Simulation summary

1. monoclinic BiGeLa4 (space group C2/c, No. 15): r2SCAN main component V_zz of the EFG tensor at Ge 13.3 ×10²¹ V/m², EFG asymmetry parameter η at the Ge site 0.25, absolute value of the nuclear quadrupole coupling constant of germanium 62.9 MHz, highest zero-field quadrupole resonance frequency of the Ge nuclei 10.4 MHz, main component V_zz of the EFG tensor at Bi 15.5 ×10²¹ V/m², EFG asymmetry parameter η at the Bi site 0.44
2. tetragonal Mn4NbP2 (space group P42/mnm, No. 136): r2SCAN main component V_zz of the EFG tensor at Nb 3.69 ×10²¹ V/m², EFG asymmetry parameter η at the Nb site 0.24, absolute value of the nuclear quadrupole coupling constant of niobium 28.6 MHz, highest zero-field quadrupole resonance frequency of the Nb nuclei 4.74 MHz, main component V_zz of the EFG tensor at Mn -3.62 ×10²¹ V/m², EFG asymmetry parameter η at the Mn site 0.23
3. monoclinic BaMn2O9P2 (space group C2, No. 5): r²SCAN+U main component V_zz of the EFG tensor at Ba -11.0 ×10²¹ V/m², EFG asymmetry parameter η at the Ba site 0.24, absolute value of the nuclear quadrupole coupling constant of barium 62.7 MHz, highest zero-field quadrupole resonance frequency of the Ba nuclei 31.6 MHz, main component V_zz of the EFG tensor at Mn 3.06 ×10²¹ V/m², EFG asymmetry parameter η at the Mn site 0.21
4. monoclinic AgC4O12Zn3 (space group C2, No. 5): r2SCAN main component V_zz of the EFG tensor at Ag -11.3 ×10²¹ V/m², EFG asymmetry parameter η at the Ag site 0.42
5. trigonal Br6InPbSb (space group P-31c, No. 163): r²SCAN+rVV10 main component V_zz of the EFG tensor at Sb 0.50 ×10²¹ V/m², EFG asymmetry parameter η at the Sb site 0.00, absolute value of the nuclear quadrupole coupling constant of antimony 6.54 MHz, highest zero-field quadrupole resonance frequency of the Sb nuclei 1.96 MHz, main component V_zz of the EFG tensor at Br -20.4 ×10²¹ V/m², EFG asymmetry parameter η at the Br site 0.99
6. trigonal CoCs2H6Na (space group P-3m1, No. 164): r2SCAN main component V_zz of the EFG tensor at Cs 10.7 ×10²¹ V/m², EFG asymmetry parameter η at the Cs site 0.00, absolute value of the nuclear quadrupole coupling constant of cesium 0.884 MHz, highest zero-field quadrupole resonance frequency of the Cs nuclei 0.189 MHz, main component V_zz of the EFG tensor at Na -3.73 ×10²¹ V/m², EFG asymmetry parameter η at the Na site 0.00
7. monoclinic Mn2O8PaY (space group C2, No. 5): r²SCAN+U main component V_zz of the EFG tensor at Y -12.1 ×10²¹ V/m², EFG asymmetry parameter η at the Y site 0.12
8. RbCu4P2 (space group R-3m): r2SCAN main component V_zz of the EFG tensor at Rb -7.44 ×10²¹ V/m², EFG asymmetry parameter η at the Rb site 0.00, absolute value of the nuclear quadrupole coupling constant of rubidium 24.0 MHz, highest zero-field quadrupole resonance frequency of the Rb nuclei 12.0 MHz, main component V_zz of the EFG tensor at P -2.87 ×10²¹ V/m², EFG asymmetry parameter η at the P site 0.00
9. rhombohedral BBa2GaPd6 (space group R-3m, No. 166): r2SCAN main component V_zz of the EFG tensor at B 0.00 ×10²¹ V/m²
10. NASICON-type O12P3RbTi2: r2SCAN main component V_zz of the EFG tensor at Rb -7.91 ×10²¹ V/m², EFG asymmetry parameter η at the Rb site 0.00, absolute value of the nuclear quadrupole coupling constant of rubidium 25.5 MHz, highest zero-field quadrupole resonance frequency of the Rb nuclei 12.8 MHz, main component V_zz of the EFG tensor at Ti -0.78 ×10²¹ V/m², EFG asymmetry parameter η at the Ti site 0.00
11. Zr6TiGa2 (space group P-62m): r2SCAN main component V_zz of the EFG tensor at Ti 1.14 ×10²¹ V/m², EFG asymmetry parameter η at the Ti site 0.00, absolute value of the nuclear quadrupole coupling constant of titanium 6.79 MHz, highest zero-field quadrupole resonance frequency of the Ti nuclei 1.46 MHz, main component V_zz of the EFG tensor at Ga 1.75 ×10²¹ V/m², EFG asymmetry parameter η at the Ga site 0.00
12. orthorhombic Bi5La4Sr (space group Immm, No. 71): r²SCAN+rVV10 main component V_zz of the EFG tensor at Sr -1.58 ×10²¹ V/m², EFG asymmetry parameter η at the Sr site 0.42, absolute value of the nuclear quadrupole coupling constant of strontium 11.7 MHz, highest zero-field quadrupole resonance frequency of the Sr nuclei 1.92 MHz